Crystal  Space group  Functional  Result
As2 Pt1 S3 Sc6  C2/m, no. 12  DFT (r2SCAN)  interband ε2 (3 eV) 7.0; interband ε2 (5 eV) 8.9
Au1 Hf1 Pd1 Zn1  F-43m, no. 216  DFT (r2SCAN)  interband ε2 (3 eV) 7.2; interband ε2 (5 eV) 8.2
ordered LaPdSb0.5As0.5  P-6m2, no. 187  DFT (r2SCAN)  interband ε2 (3 eV) 12; interband ε2 (5 eV) 7.7
Ga3 Hf4 Rh1  Pmm2, no. 25  DFT (r2SCAN)  interband ε2 (0.5 eV) 63; interband ε2 (0.75 eV) 52; interband ε2 (1 eV) 46; interband ε2 (1.25 eV) 33; interband ε2 (1.5 eV) 28; interband ε2 (2 eV) 16
As1 S1 Sm1  Pnma, no. 62  DFT (r2SCAN)  interband ε2 (3 eV) 8.3; interband ε2 (5 eV) 9.8
Al1 Cu3 Pt12  P4/mmm, no. 123  DFT (r2SCAN)  interband ε2 (3 eV) 11; interband ε2 (5 eV) 4.7
Mg7Rh  R-3m  DFT (r2SCAN)  interband ε2 (3 eV) 8.6; interband ε2 (5 eV) 2.6
Au3 Pt1 Sr2  Pmm2, no. 25  DFT (r2SCAN)  interband ε2 (3 eV) 11; interband ε2 (5 eV) 4.6
K3Mn2O8  R-3m  r²SCAN+U  interband ε2 (3 eV) 2.5; interband ε2 (5 eV) 3.5
Pt1 Sn2  P21/c, no. 14  DFT (r2SCAN)  interband ε2 (0.5 eV) 67; interband ε2 (0.75 eV) 42; interband ε2 (1 eV) 33; interband ε2 (1.25 eV) 25; interband ε2 (1.5 eV) 18; interband ε2 (2 eV) 16
Ca2YSc  P4mm  DFT (r2SCAN)  interband ε2 (0.5 eV) 47; interband ε2 (0.75 eV) 47; interband ε2 (1 eV) 39; interband ε2 (1.25 eV) 29; interband ε2 (1.5 eV) 21; interband ε2 (2 eV) 10
Ac2Zn6Si3  P-62m  DFT (r2SCAN)  interband ε2 (0.5 eV) 20; interband ε2 (0.75 eV) 27; interband ε2 (1 eV) 30; interband ε2 (1.25 eV) 28; interband ε2 (1.5 eV) 34; interband ε2 (2 eV) 34
N5 Zr6  C2/m, no. 12  DFT (r2SCAN)  interband ε2 (0.5 eV) 68; interband ε2 (0.75 eV) 51; interband ε2 (1 eV) 41; interband ε2 (1.25 eV) 41; interband ε2 (1.5 eV) 37; interband ε2 (2 eV) 23
Be3 Pd1 Pt2  P-3m1, no. 164  DFT (r2SCAN)  interband ε2 (0.5 eV) 53; interband ε2 (0.75 eV) 26; interband ε2 (1 eV) 18; interband ε2 (1.25 eV) 14; interband ε2 (1.5 eV) 14; interband ε2 (2 eV) 12
Ag4 Ge3 Mg1 Sr2  P-4m2, no. 115  DFT (r2SCAN)  interband ε2 (3 eV) 8.4; interband ε2 (5 eV) 5.2
Ba1 Ga2 Ge1 Zn1  Imm2, no. 44  DFT (r2SCAN)  interband ε2 (3 eV) 19; interband ε2 (5 eV) 6.3